With HSE06+D3(BJ), we obtain for triclinic ZrAuCl₆ (space group P1̄, #2) (-2% isotropic strain within the (010) plane) a density of states within about 0.2 eV of the Fermi level of 0.516 states/eV per atom, an energy relative to the unstrained cell of 4.890 meV/atom and a mean in-plane stress, positive in tension of -1.625 GPa.
With vdW-DF3-opt2, we obtain for monoclinic Nb₂Mo₂CN₃ (space group P2/m, #10) a density of states within about 0.2 eV of the Fermi level of 0.276 states/eV per atom.
With DFT-PBEsol, we obtain for CuZn2Ga (space group P63/mmc) (on the lattice of RhZn2Ga) a density of states within about 0.2 eV of the Fermi level of 0.298 states/eV per atom.
With DFT-HSE06, we obtain for hexagonal Zr₃Rh₂In₃ (space group P6̄2m, #189) a density of states within about 0.2 eV of the Fermi level of 0.335 states/eV per atom.
Calculations on Ag2CdPbS2Se2 (space group Fmm2) (+2.4% shear strain between [100] and [010]) with v2-sregTM yield a density of states within about 0.2 eV of the Fermi level of 0.110 states/eV per atom.
With HSE12s, we obtain for MgAuCuGa (space group F-43m) a density of states within about 0.2 eV of the Fermi level of 0.177 states/eV per atom, a mean Fermi velocity of 15.67 10⁵ m/s, a shear modulus (Hill average) of 25.77 GPa, a Young's modulus (Hill average) of 70.82 GPa, an elastic constant C11 of 104.2 GPa and an elastic constant C12 of 88.32 GPa.
With DFT-r2SCAN, we obtain for V2GaN (space group P63/mmc) a density of states within about 0.2 eV of the Fermi level of 0.763 states/eV per atom.
Calculations on trigonal SrAu₂AgAl₂ (space group P3̄m1, #164) with HISS yield a density of states within about 0.2 eV of the Fermi level of 0.261 states/eV per atom.
With DFT (LDA), we obtain for cubic Ag₇Pt (space group Fm3̄m, #225) (with the lattice vectors of Rh₇Pt) a density of states within about 0.2 eV of the Fermi level of 0.229 states/eV per atom.
With DFT-PBEsol, we obtain for ZrNbRu (space group I4mm) (on the lattice of TaNbRu) a density of states within about 0.2 eV of the Fermi level of 0.490 states/eV per atom and a mean Fermi velocity of 5.845 10⁵ m/s.
Calculations on Pd3Au (space group I4/mmm) (-2.25% biaxial strain in the (100) plane) with LDA (VWN) yield a density of states within about 0.2 eV of the Fermi level of 1.560 states/eV per atom and a mean Fermi velocity of 2.413 10⁵ m/s.
With r2SCAN+SOC, we obtain for AuAg2Zn (space group P4/mmm) a density of states within about 0.2 eV of the Fermi level of 0.273 states/eV per atom and a mean Fermi velocity of 11.17 10⁵ m/s.
With DFT (LDA), we obtain for hexagonal RbAg₅ (space group P6/mmm, #191) (remark: doubtful) a density of states within about 0.2 eV of the Fermi level of 0.244 states/eV per atom.
Calculations on Sn4Si3C (space group P3m1) (+0.75% biaxial strain in the (0001) plane) with DFT-PBEsol yield a density of states within about 0.2 eV of the Fermi level of 0.147 states/eV per atom, an energy relative to the unstrained cell of 1.248 meV/atom and a mean in-plane stress, positive in tension of 1.085 GPa.
Calculations on orthorhombic NbV₂MoB₄ (space group Amm2, #38) with r2SCAN+D3(BJ) yield a density of states within about 0.2 eV of the Fermi level of 0.360 states/eV per atom.
With DFT-PBEsol, we obtain for L21 Fe₂GaV (-1.5% isotropic strain within the (001) plane) a density of states within about 0.2 eV of the Fermi level of 0.170 states/eV per atom, a mean Fermi velocity of 2.149 10⁵ m/s, an energy relative to the unstrained cell of 7.113 meV/atom and a mean in-plane stress, positive in tension of -6.813 GPa.
With r2SCAN+SOC, we obtain for orthorhombic Au₄InSn₃ (space group Pmm2, #25) (with the lattice vectors of Au₄AgSn₃) a density of states within about 0.2 eV of the Fermi level of 0.297 states/eV per atom.
With HISS+SOC, we obtain for tetragonal Ba₃In₂Zn (space group P4/mmm, #123) (with the lattice vectors of Ba₃Mg₂Zn) a density of states within about 0.2 eV of the Fermi level of 0.704 states/eV per atom.
With DFT (LDA), we obtain for B2 PdCu a density of states within about 0.2 eV of the Fermi level of 0.983 states/eV per atom and a mean Fermi velocity of 3.126 10⁵ m/s.
Calculations on cubic Hf₂Ir₆C (space group Fm3̄m, #225) with OFR2 yield a density of states within about 0.2 eV of the Fermi level of 0.426 states/eV per atom.
Calculations on rhombohedral Mg₃Cu₂Se₅ (space group R3̄m, #166) with DFT-HSE06 yield a density of states within about 0.2 eV of the Fermi level of 0.609 states/eV per atom.
With DFT (LDA), we obtain for orthorhombic PdCuS₂ (space group Pmna, #53) (with the lattice vectors of PtCuS₂) a density of states within about 0.2 eV of the Fermi level of 0.288 states/eV per atom.
With DFT-HSE06, we obtain for orthorhombic Nb₂PtSi₂ (space group Immm, #71) a density of states within about 0.2 eV of the Fermi level of 0.274 states/eV per atom, a shear modulus (Hill average) of 117.1 GPa, a Young's modulus (Hill average) of 299.4 GPa, a Poisson's ratio (Hill average) of 0.279, a longitudinal speed of sound in a polycrystal of 6.311 km/s and a transverse speed of sound in a polycrystal of 3.494 km/s.
Calculations on Pt7Ag (space group Fm-3m) with MS2 yield a density of states within about 0.2 eV of the Fermi level of 1.250 states/eV per atom.